Simulation summary

PBEsol run on Pt6ZnAl (space group P4/mmm) finished: atomic volume = 14.5 Å3/atom
PBE+D3(BJ) run on Hf₂ZrTiS₈ (space group No. 10) finished: atomic volume = 20.8 Å3/atom
PET-OMat-S (machine-learned potential) run on HfWO₄ (space group No. 14) finished: atomic volume = 12.6 Å3/atom
PBE run on TiAl (space group P-3m1) finished: atomic volume = 16.9 Å3/atom
PBEsol run on Pd5Pt3Se8 (space group P1) finished: atomic volume = 19.5 Å3/atom
PBE+D3(BJ) run on SnPtS₂Se₂ (space group No. 12) finished: atomic volume = 22.5 Å3/atom
PBE+U run on zincblende BeS (space group No. 216) finished: atomic volume = 14.5 Å3/atom
GFN1-xTB (tight binding) run on ZrSi₂N₄ (space group No. 6) finished: atomic volume = 12.6 Å3/atom